Computed values

* ZnAlSbTe (R3m), temperature: 900, carriers: electrons, doping: 19: AMSET, without screening, in r2SCAN with spin-orbit coupling Seebeck coefficient with 10¹⁹ electrons per cm³ at 900 K by AMSET -346 μV/K